Computed values

crystal & symmetry & system & method & ground-state q$_{Bader}$(Ge) [e] & Δq$_{Bader}$(Ge) relative to the pristine bulk [e] \\
\hline
diamond-cubic Ge & #227 & substitutional boron atom next to an interstitial hydrogen atom, at the measured lattice, charge 0, atom: Ge with 1 H at 1.74 Å, 3 Ge at 2.44 Å and 1 B at 3.04 Å, 1.7 Å from the defect & r2SCAN & 0.20 & 0.20 \\